Crystal, System, Theory, Remark, Vertical level above valence band of amorphous InGaZn4O7 (charge +2 to +3) [eV], Relaxation energy after the vertical transition (charge +2 to +3) [eV], Mass-weighted displacement ΔQ between the charge states (+3/+2) [amu^½ Å]
N on O's site near the interface of amorphous HfO2 on amorphous InGaZn4O7, "5.5 Å into the amorphous HfO2 from interface 2, at a site bonded to 4 Hf", DFT-HSE06, one site in one model; a metastable level; includes a wider rearrangement of the stack; not converged with the cell's size; this method missed its lab check; includes rebonding, 0.65, 1.74, 11.1